Calculated properties

Within DFT (LDA), Ag replacing Mo (Ag_Mo) in Ti-V-Mo compound TiV2Mo [No. 216] (dopant: Ag, 25%) is found to have a density of states within about 0.4 eV of the Fermi energy of 1.370 states/eV per atom.
the Ba-Ir-Pd-In compound Ba2IrPdIn4 [No. 38] was studied in SCAN+rVV10 (remark: doubtful: it includes the strain energy of another functional's geometry), where its ΔHf equals -0.6 eV atom⁻¹.